{"formula": "amorphous InGaZnO₄", "case": "H atom (neighbours Zn at 1.65 Å (which has 3 O), Zn at 1.82 Å (3 O); nearest O at 2.68 and 2.74 Å) at an O vacancy holding one H (charge 0; as H on metal; the missing O was bonded to 1 In and 3 Zn; nearest metals Zn at 1.7 Å, Zn at 1.9 Å, Zn at 2.6 Å, In at 2.7 Å and Ga at 3.2 Å)", "xc": "LAK on r2SCAN geometries", "remark": "a learned potential made the glass; this form is never the stable one in HSE06", "l = 0 component of the spin population in the atom's PAW augmentation sphere [electrons]": 0.001}
{"formula": "amorphous In-Ga-Zn oxide (In:Ga:Zn = 1:1:2)", "case": "O atom (neighbours Zn at 1.85 Å (which has 3 O), Ga at 1.88 Å (4 O), In at 2.27 Å (6 O); 3.18 Å from the defect) at an O vacancy (charge +1; the missing O was bonded to 1 In, 1 Ga and 2 Zn; nearest metals In at 1.6 Å, Zn at 2.3 Å, Zn at 2.5 Å, Ga at 2.7 Å and Zn at 3.5 Å)", "xc": "HSE06 on r2SCAN geometries", "remark": "a learned potential made the glass; this form is never the stable one in HSE06", "l = 0 component of the spin population in the atom's PAW augmentation sphere [electrons]": 0.002, "p-projected spin density integrated over the atomic PAW sphere [electrons]": 0.069}
{"formula": "amorphous In-Zn oxide (In:Zn = 1:2)", "case": "O atom (neighbours Zn at 1.95 Å (which has 4 O), Zn at 2.03 Å (5 O), In at 2.11 Å (4 O), In at 2.23 Å (6 O); 3.04 Å from the defect) at an O vacancy (charge +1; the missing O was bonded to 2 In and 2 Zn; nearest metals In at 2.0 Å, Zn at 2.3 Å, Zn at 2.5 Å, In at 2.7 Å and Zn at 3.2 Å)", "xc": "LAK on r2SCAN geometries", "remark": "a learned potential made the glass; it may ionize in a larger cell; this form is never the stable one in HSE06", "l = 0 component of the spin population in the atom's PAW augmentation sphere [electrons]": 0.006, "p-projected spin density integrated over the atomic PAW sphere [electrons]": 0.058}
{"formula": "amorphous mixed oxide of indium, gallium and zinc in the atomic proportions 1:3:2", "case": "Ga atom (neighbours O at 1.79, 1.80 and 1.89 Å; nearest metal Ga at 2.91 Å; 1.62 Å from the defect) at an O vacancy (charge +1; the missing O was bonded to 2 Ga and 1 Zn; nearest metals Ga at 1.6 Å, Ga at 1.9 Å, Zn at 2.1 Å, Zn at 3.8 Å and Ga at 3.8 Å)", "xc": "r2SCAN meta-GGA", "remark": "a learned potential made the glass; this form is never the stable one in HSE06", "l = 0 component of the spin population in the atom's PAW augmentation sphere [electrons]": 0.032, "p-projected spin density integrated over the atomic PAW sphere [electrons]": 0.059, "d component of the site-projected spin magnetisation (PAW sphere) [electrons]": 0.016}
{"formula": "amorphous In-Ga-Zn oxide (In:Ga:Zn = 2:1:3)", "case": "O atom (neighbours Zn at 1.96 Å (which has 3 O), Zn at 1.97 Å (4 O), In at 2.20 Å (4 O); 2.6 Å from the defect) at an O vacancy (charge +1; the missing O was bonded to 1 In and 2 Zn; nearest metals Zn at 1.6 Å, In at 2.0 Å, Zn at 2.5 Å, Zn at 3.3 Å and Zn at 3.4 Å)", "xc": "HSE06 on r2SCAN geometries", "remark": "a learned potential made the glass; the structure isn't a minimum in HSE06; it may ionize in a larger cell; this form is never the stable one in HSE06", "l = 0 component of the spin population in the atom's PAW augmentation sphere [electrons]": 0.014, "p-projected spin density integrated over the atomic PAW sphere [electrons]": 0.117}
{"formula": "amorphous oxide of In and Ga in the atomic ratio 1:1", "case": "O atom (neighbours Ga at 1.88 Å (which has 4 O), In at 2.22 Å (5 O), In at 2.23 Å (6 O), In at 2.37 Å (6 O); 3.46 Å from the defect) at an O vacancy (charge +1; the missing O was bonded to 2 In and 1 Ga; nearest metals In at 1.9 Å, In at 2.0 Å, Ga at 2.3 Å, Ga at 3.6 Å and Ga at 3.6 Å)", "xc": "r2SCAN meta-GGA", "remark": "a learned potential made the glass; this form is never the stable one in HSE06", "l = 0 component of the spin population in the atom's PAW augmentation sphere [electrons]": 0.005, "p-projected spin density integrated over the atomic PAW sphere [electrons]": 0.041}
{"formula": "amorphous mixed oxide of indium, gallium and zinc in the atomic proportions 1:2:1", "case": "O atom (neighbours In at 2.07 Å (which has 5 O), In at 2.09 Å (5 O), In at 2.24 Å (5 O); 3.09 Å from the defect) at an O vacancy holding two H (charge +1; as H2; the missing O was bonded to 2 In, 1 Ga and 1 Zn; nearest metals Zn at 2.3 Å, In at 2.3 Å, In at 2.5 Å, Ga at 2.5 Å and In at 3.3 Å)", "xc": "HSE06 on r2SCAN geometries", "remark": "a learned potential made the glass; this form is never the stable one in HSE06", "l = 0 component of the spin population in the atom's PAW augmentation sphere [electrons]": 0.002, "p-projected spin density integrated over the atomic PAW sphere [electrons]": 0.040}
{"formula": "amorphous oxide of Ga and Zn in the atomic ratio 1:2", "case": "Zn atom (neighbours O at 1.93, 1.94, 2.00 and 2.29 Å; nearest metal Zn at 2.91 Å; 1.99 Å from the defect) at an O vacancy (charge +1; the missing O was bonded to 1 Ga and 3 Zn; nearest metals Ga at 1.6 Å, Zn at 2.0 Å, Zn at 2.2 Å, Zn at 2.3 Å and Zn at 3.2 Å)", "xc": "LAK on r2SCAN geometries", "remark": "a learned potential made the glass; this form is never the stable one in HSE06", "l = 0 component of the spin population in the atom's PAW augmentation sphere [electrons]": 0.004, "p-projected spin density integrated over the atomic PAW sphere [electrons]": 0.010, "d component of the site-projected spin magnetisation (PAW sphere) [electrons]": 0.012}
{"formula": "amorphous oxide of Ga and Zn in the atomic ratio 1:5", "case": "Ga atom (neighbours O at 1.82, 1.85 and 1.86 Å; nearest metal Ga at 2.90 Å; 2.0 Å from the defect) with the most spin in its sphere at an O vacancy (charge +1; the missing O was bonded to 2 Ga and 1 Zn; nearest metals Ga at 1.8 Å, Ga at 2.0 Å, Zn at 2.6 Å, Zn at 3.0 Å and Zn at 3.4 Å)", "xc": "r2SCAN meta-GGA", "remark": "a learned potential made the glass; this form is never the stable one in HSE06", "l = 0 component of the spin population in the atom's PAW augmentation sphere [electrons]": 0.041, "p-projected spin density integrated over the atomic PAW sphere [electrons]": 0.069, "d component of the site-projected spin magnetisation (PAW sphere) [electrons]": 0.013}
{"formula": "amorphous mixed oxide of indium, gallium and zinc in the atomic proportions 2:1:2", "case": "Zn atom (neighbours O at 1.97, 1.97 and 2.13 Å; nearest metal Ga at 2.84 Å; 1.9 Å from the defect) with the most spin in its sphere at an O vacancy (charge +1; the missing O was bonded to 2 In, 1 Ga and 1 Zn; nearest metals Zn at 1.9 Å, In at 2.2 Å, Ga at 2.4 Å, In at 2.6 Å and Zn at 3.1 Å)", "xc": "LAK on r2SCAN geometries", "remark": "a learned potential made the glass; it may ionize in a larger cell; this form is never the stable one in HSE06", "l = 0 component of the spin population in the atom's PAW augmentation sphere [electrons]": 0.097, "p-projected spin density integrated over the atomic PAW sphere [electrons]": 0.050, "d component of the site-projected spin magnetisation (PAW sphere) [electrons]": -0.003}
{"formula": "amorphous mixed oxide of indium, gallium and zinc in the atomic proportions 5:1:6", "case": "Zn atom (neighbours O at 1.88, 1.89 and 1.89 Å; nearest metal In at 3.08 Å; 2.48 Å from the defect) at an O vacancy (charge +1; the missing O was bonded to 1 In and 3 Zn; nearest metals In at 2.0 Å, Zn at 2.4 Å, Zn at 2.5 Å, Zn at 2.7 Å and Zn at 3.7 Å)", "xc": "HSE06 on r2SCAN geometries", "remark": "a learned potential made the glass; this form is never the stable one in HSE06", "l = 0 component of the spin population in the atom's PAW augmentation sphere [electrons]": -0.001, "p-projected spin density integrated over the atomic PAW sphere [electrons]": 0.003, "d component of the site-projected spin magnetisation (PAW sphere) [electrons]": 0.006}
{"formula": "amorphous oxide of In and Zn in the atomic ratio 1:3", "case": "In atom (neighbours O at 2.16, 2.18, 2.19, 2.20, 2.24 and 2.45 Å; nearest metal Zn at 2.96 Å; 4.02 Å from the defect) at an O vacancy (charge +1; the missing O was bonded to 1 In and 3 Zn; nearest metals Zn at 1.6 Å, In at 2.1 Å, Zn at 2.1 Å, Zn at 2.5 Å and Zn at 3.1 Å)", "xc": "HSE06 on r2SCAN geometries", "remark": "a learned potential made the glass; it may ionize in a larger cell; this form is never the stable one in HSE06", "l = 0 component of the spin population in the atom's PAW augmentation sphere [electrons]": 0.004, "p-projected spin density integrated over the atomic PAW sphere [electrons]": 0.000, "d component of the site-projected spin magnetisation (PAW sphere) [electrons]": 0.000}